| Formula | Case | Functional | Br restoring force (t = 14.8 fs) [eV/Å] | Br restoring force (t = 28.3 fs) [eV/Å] | Br restoring force (t = 43.3 fs) [eV/Å] | Br restoring force (t = 59.8 fs) [eV/Å] | Br restoring force (t = 77.8 fs) [eV/Å] |
|---|---|---|---|---|---|---|---|
| hydroxylated monoclinic HfO2(001), with 7.6 bridging OH per nm², then modified (OH replaced by Br: 0.9 per nm²) | recoil ejection of Br from the surface, kick along the outward normal to the Br atom, which has 1 Br-Hf bond to the surface and is outermost, 1.06 nm² cell at 0 K, one trajectory after a recoil of 5.766 eV | r2SCAN molecular dynamics | 1.24 | 1.29 | 1.13 | 0.95 | 0.80 |